Ir2Cu3Al3 [P3m1] by PBEsol → calculated band gap Eg 0.0 eV
Ni [Fm-3m], (111) surface, 18.0 Å film by PBEsol → calculated band gap Eg 0.0 eV [observed: bulk Ni (Fm-3m): band gap 0 eV (a metal, no gap)]
V2TiTaSi2 [P4mm] by HSE06 → calculated band gap Eg 0.0 eV
In3Co2 [P-3m1] by HSE06 → calculated band gap Eg 0.0 eV
Al2S3 [C2/m], (100) slab, 7.4 Å film by HSE12 → calculated band gap Eg 3.0 eV [observed: bulk Al2S3 (P61): band gap 4.1 eV]
Mn2RhAuSb2 [P-4m2] by LDA → calculated band gap Eg 0.0 eV
ScRuPtSn [I-4m2], (100) surface, 8.6 Å film by r2SCAN+SOC → calculated band gap Eg 0.0 eV
TiZr3N4H4 [I4mm] by HSE06 → calculated band gap Eg 0.4 eV